Within DFT (r2SCAN), InSr₄Si (space group C2/c) is found to have a Fermi-level DOS projected onto Sr 4d orbitals (per eV per Sr atom) of 0.20, a Fermi-level DOS projected onto In 5s orbitals (per eV per In atom) of 0.006, a Fermi-level DOS projected onto In 5p orbitals (per eV per In atom) of 0.72 and a Fermi-level DOS projected onto Si 3p orbitals (per eV per Si atom) of 0.30. Al₆RhFe₅ (space group Cmmm) was studied in DFT (r2SCAN), where its average partial charge on iron by Bader partitioning equals -1.37 e, its average partial charge on rhodium by Bader partitioning equals -2.85 e and its average partial charge on aluminum by Bader partitioning equals 1.62 e. Within DFT (r2SCAN), ZrNi12Al3 (space group P4/mmm) is found to have a minimum Ni–Al interatomic distance of 2.48 Å, a shortest Ni–Ni distance of 2.48 Å and a minimum Zr–Ni interatomic distance of 2.55 Å. IrNb₂Ti₂ (space group I4/mmm) was studied in DFT (r2SCAN), where its average QTAIM atomic volume of Ti equals 10.5 Å³, its average QTAIM atomic volume of Nb equals 18.7 Å³ and its average QTAIM atomic volume of Ir equals 23.2 Å³. Ni4Rh4Pt (space group I4/mmm) was studied in DFT (r2SCAN), where its absolute value of the spin moment μS at the Ni site (SOC included) equals 0.94 μ_B, its absolute value of the spin moment μS at the Rh site (SOC included) equals 0.86 μ_B, its absolute value of the spin moment μS at the Pt site (SOC included) equals 0.42 μ_B and its total spin magnetization with SOC equals 7.23 μB per formula unit. Within DFT (r2SCAN), GaPd₄Ba₂Ge₃ (space group P4̄m2) is found to have a number of electrons in occupied 4p states per Ga atom of 2.1, an EF-referenced center of mass of the occupied Ga 4p partial DOS of -2.96 eV, a number of electrons in occupied 4s states per Ge atom of 1.6, an EF-referenced center of mass of the occupied Ge 4s partial DOS of -8.49 eV, a number of electrons in occupied 4p states per Ge atom of 3.0 and an EF-referenced center of mass of the occupied Ge 4p partial DOS of -2.78 eV. Within DFT (r2SCAN), Mg8Cu2Zn (space group Immm) is found to have a density of electronic states at εF of 0.26 per eV per atom. Within r2SCAN+U, Mn₇CuLa₈O₂₄ (space group P4/mmm) is found to have an average QTAIM atomic volume of La of 17.8 Å³, an average QTAIM atomic volume of Cu of 7.8 Å³, an average QTAIM atomic volume of Mn of 6.8 Å³ and an average QTAIM atomic volume of O of 11.5 Å³. Li₄TeS (space group P4/mmm) was studied in DFT (r2SCAN), where its hole effective mass in the ab plane equals 0.57 m0 and its m*h,∥c equals 2.5 m0. PdSeF6 (space group R-3) was studied in DFT (r2SCAN), where its average partial charge on palladium by Bader partitioning equals 1.38 e, its average partial charge on selenium by Bader partitioning equals 2.39 e and its average partial charge on fluorine by Bader partitioning equals -0.63 e. Within r2SCAN+rVV10, C₁₀H₄F₂I₂N₂ (space group C2/c) is found to have a mean atomic volume of 14.2 Å³ per atom. LiTl2CoF6 (space group Immm) was studied in hybrid DFT (HSE06), where its calculated band gap Eg equals 1.97 eV.